Calculated properties

r2SCAN meta-GGA predicts that substitutional ruthenium on the vanadium site in MgV2O4 in I41/amd (1/8 substitution) (remark: doubtful: the smearing may have much effect on the result) has a cell spin magnetic moment of 1.116 μB.
rVV10 predicts that substitutional arsenic on the selenium site (site 3 of 3) in Ge2SSe3 in Cm (5.56% As doping) has a cell spin magnetic moment of 1 μB and a highest spin magnetic moment among all atomic sites of 0.373 μB.
HISS gives a neutral vacant strontium site (site 2 of 2) in Sr3Fe2SnO9 in P-3 (cell size N_atoms = 45) a cell spin magnetic moment of 22 μB and a highest spin magnetic moment among all atomic sites of 3.936 μB.
rev-vdW-DF2 predicts that substitutional manganese on the tellurium site (4-fold site) in Te4O9 in R-3 (1/8 substitution) has a cell spin magnetic moment of 2.999 μB and a highest spin magnetic moment among all atomic sites of 2.557 μB.
r²SCAN+D3(BJ)-ATM gives a neutral vacant phosphorus site (site 4 of 8) in In6GaAlP8 in R3m (cell size N_atoms = 48) (remark: doubtful: the moment doesn't fit the electron count, so bands are partly filled on this k-mesh) a cell spin magnetic moment of 0.884 μB and a highest spin magnetic moment among all atomic sites of 0.118 μB.
EV93 predicts that a neutral Fr vacancy in FrNiBr3 in P63/mmc (30-atom cell) has a cell spin magnetic moment of 11 μB and a highest spin magnetic moment among all atomic sites of 1.339 μB.
rMGGAC predicts that substitutional bismuth on the selenium site (site 2 of 3) in Pb2Sn2SSe3 in P4mm (1/12 substitution) (remark: doubtful) has a cell spin magnetic moment of 0.407 μB and a highest spin magnetic moment among all atomic sites of 0.087 μB.
r2SCAN meta-GGA predicts that substitutional iridium on the lithium site in antifluorite lithium oxide (1/32 substitution) has a cell spin magnetic moment of 2 μB.
r2SCAN meta-GGA gives substitutional bismuth on the tungsten site (site 1 of 3) in W2SeTe3 in P-6m2 (1/12 substitution) (remark: doubtful: the moment doesn't fit the electron count, so bands are partly filled on this k-mesh) a cell spin magnetic moment of 0.730 μB and a highest spin magnetic moment among all atomic sites of 0.248 μB.
DD-r²SCANH gives substitutional lithium on the zinc site (site 2 of 4) in BeZn4Se3Te2 in Imm2 (1/12 substitution) (remark: doubtful) a cell spin magnetic moment of 0.000 μB and a highest spin magnetic moment among all atomic sites of 0.000 μB.
LDA+U predicts that substitutional vanadium on the tungsten site in tungsten trioxide in Pbcm (1/8 substitution) (remark: doubtful: the moment doesn't fit the electron count, so bands are partly filled on this k-mesh) has a cell spin magnetic moment of 0.633 μB and a highest spin magnetic moment among all atomic sites of 0.063 μB.
r2SCAN meta-GGA gives a neutral vacant oxygen site (3-fold site) in ScAgCr2O8 in I-4m2 (cell size N_atoms = 36) a cell spin magnetic moment of 2 μB and a highest spin magnetic moment among all atomic sites of 1.183 μB.
r2SCAN meta-GGA gives substitutional antimony on the titanium site in Li2Ag2TiS4 in I-42m (1/4 substitution) a cell spin magnetic moment of 1 μB and a highest spin magnetic moment among all atomic sites of 0.150 μB.
r²SCAN+D3(BJ)-ATM gives substitutional antimony on the zinc site (site 2 of 2) in Zn3Ta2O8 in C2/c (1/6 substitution) a cell spin magnetic moment of 1 μB and a highest spin magnetic moment among all atomic sites of 0.151 μB.
DFT (PBEsol) gives a neutral oxygen self-interstitial in BaOsTeO6 in P312 (cell size N_atoms = 27) a cell spin magnetic moment of 2.001 μB and a highest spin magnetic moment among all atomic sites of 0.865 μB.
DFT (PBEsol) predicts that a neutral vacant arsenic site in Al5P3As2 in C2 (cell size N_atoms = 30) has a cell spin magnetic moment of 1 μB and a highest spin magnetic moment among all atomic sites of 0.065 μB.
r2SCAN meta-GGA gives a neutral calcium self-interstitial in Rb2CaCdF6 in Fm-3m (cell size N_atoms = 40) a cell spin magnetic moment of 0.000 μB and a highest spin magnetic moment among all atomic sites of 0.000 μB.
r2SCAN meta-GGA gives a neutral vacant bismuth site (11-fold site) in Ba4Bi2O in P21/m (cell size N_atoms = 28) a cell spin magnetic moment of 1 μB and a highest spin magnetic moment among all atomic sites of 0.034 μB.
DFT (PBEsol) gives substitutional lutetium on the molybdenum site in vanadyl molybdate in P4/n (1/4 substitution) a cell spin magnetic moment of 0.000 μB and a highest spin magnetic moment among all atomic sites of 0.000 μB.
EV93 predicts that a neutral Y vacancy in Y2Sc4AlN7 in R-3m (42-atom cell) (remark: doubtful) has a cell spin magnetic moment of 0.038 μB and a highest spin magnetic moment among all atomic sites of 0.008 μB.
r2SCAN meta-GGA gives substitutional lead on the molybdenum site in powellite (calcium molybdate) (1/8 substitution) a cell spin magnetic moment of 2.001 μB and a highest spin magnetic moment among all atomic sites of 0.545 μB.
DFT (PBEsol) gives Cu substituting for Ni in Zr2Ir2CoNiAl2 in P-4m2 (1 in 4) (remark: doubtful) a cell spin magnetic moment of 4.597 μB.
DFT-LDA gives substitutional germanium on the phosphorus site in TiP2O6F2 in P-3 (1/6 substitution) (remark: doubtful) a cell spin magnetic moment of 0.393 μB and a highest spin magnetic moment among all atomic sites of 0.024 μB.
r2SCAN meta-GGA predicts that Ru substituting for Ga in rhombohedral LaGaO3 in R-3c (1 in 8) has a cell spin magnetic moment of 1 μB and a highest spin magnetic moment among all atomic sites of 0.669 μB.
DFT (PBEsol) predicts that substitutional bismuth on the silicon site in alpha-quartz silica (1/9 substitution) has a cell spin magnetic moment of 1 μB and a highest spin magnetic moment among all atomic sites of 0.237 μB.
r2SCAN meta-GGA gives substitutional gold on the platinum site in CoPt3 in Pm-3m (1/24 substitution) (remark: doubtful) a cell spin magnetic moment of 23.36 μB.
TASK predicts that substitutional phosphorus on the sulfur site (next to 6 Mg) in MgPbSSe in P-6m2 (1/8 substitution) (remark: doubtful: the moment doesn't fit the electron count, so bands are partly filled on this k-mesh) has a cell spin magnetic moment of 0.889 μB and a highest spin magnetic moment among all atomic sites of 0.266 μB.
HSE06 hybrid DFT predicts that substitutional gallium on the germanium site in germanium disulfide in I-42d (1/16 substitution) has a cell spin magnetic moment of 1 μB and a highest spin magnetic moment among all atomic sites of 0.079 μB.
r²SCAN+D4 predicts that a neutral vacant cadmium site (site 4 of 4) in Cd4ZnSe2Te3 in Imm2 (cell size N_atoms = 30) (remark: doubtful: the moment doesn't fit the electron count, so bands are partly filled on this k-mesh) has a cell spin magnetic moment of 1.238 μB and a highest spin magnetic moment among all atomic sites of 0.227 μB.
r²SCAN+rVV10 gives a neutral vacant oxygen site (next to 2 Fe) in Ba3MgFe2O9 in P-3m1 (cell size N_atoms = 30) a cell spin magnetic moment of 0.000 μB and a highest spin magnetic moment among all atomic sites of 2.977 μB.
DFT (PBEsol) gives neutral antisite hafnium on the strontium sublattice in Sr2HfTiO6 in C2/m (cell size N_atoms = 30) a cell spin magnetic moment of 2 μB and a highest spin magnetic moment among all atomic sites of 0.502 μB.
r2SCAN meta-GGA gives substitutional zinc on the gold site in Sc3CoAu2 in P4/mmm (5.56% Zn doping) (remark: doubtful) a cell spin magnetic moment of 4.966 μB.